Compound  Symmetry  Method  g(E_F) [per eV per atom]
BaMg6Ag2  P4/mmm  DFT-r2SCAN  0.46
Ca8Ir2Cu  Cm  DFT-r2SCAN  0.45
MgZr4Ag  P4/mmm  DFT-r2SCAN  0.78
BaAg3S3  P63/m  r2SCAN+rVV10  0.41
Cu2Ag5Au5  C2/m  DFT-r2SCAN  0.24
CePu2O4  Fd-3m  r2SCAN+U  0.48
W2As3  P21/m  DFT-r2SCAN  0.35
ScMn2BC  Cmcm  DFT-r2SCAN  0.41